Calculated properties

## CoIn in #191
HISS results
DOS within ~0.2 eV of E_F: 0.217 states/eV per atom
spin polarization near E_F: -3.29 %
maximum local spin moment: 1.878 μ_B

## Mg6Si2N in Fm-3m, (111) surface, 14.6 Å film
BEEF-vdW results
DOS within ~0.2 eV of E_F: 0.247 states/eV per atom

## Ta2WMn in #51
DFT-r2SCAN results
DOS within ~0.2 eV of E_F: 0.531 states/eV per atom

## Pt2Te in #194
SCAN+rVV10 results
DOS within ~0.2 eV of E_F: 0.443 states/eV per atom

## (110) MgRh2Al surface in #123, 8.5-Å-thick slab
DFT-PBEsol results
DOS within ~0.2 eV of E_F: 0.554 states/eV per atom

## (110) XA-type Fe2CoSi surface, 7.8-Å-thick slab
HISS results
remark: doubtful
DOS within ~0.2 eV of E_F: 0.206 states/eV per atom
spin polarization near E_F: 38.50 %

## (110) CoNi2B surface in #63, 7.8-Å-thick slab
DFT-HSE06 results
DOS within ~0.2 eV of E_F: 0.268 states/eV per atom
spin polarization near E_F: -15.83 %
maximum local spin moment: 2.132 μ_B

## MoNi3 in #194
DFT (LDA) results
DOS within ~0.2 eV of E_F: 1.060 states/eV per atom